DFT results

We ran DD-RSH-CAM on Rh on Ge's site in cristobalite-like GeSe2 (space group I-42d) and found that its nearest-neighbour Rh–Se distance, charge state +1 is 2.30 Å, its off-center displacement of Rh (charge state +1) is 0.02 Å, its nearest-neighbour Rh–Se distance, charge state 0 is 2.32 Å, its off-center displacement of Rh (charge state 0) is 0.25 Å, its nearest-neighbour Rh–Se distance, charge state -1 is 2.34 Å and its off-center displacement of Rh (charge state -1) is 0.47 Å.